r2SCAN run on HfSi (P6_3/mmc, no. 194) finished: theoretical density = 7.237 g/cm³, mean nearest-neighbour distance = 2.613 Å, cell parameter a = 4.577 Å, lattice parameter c = 5.225 Å, shortest interatomic distance involving Hf = 2.613 Å [measured: HfSi (Pnma): density = 10.28 g/cm³ (X-ray)]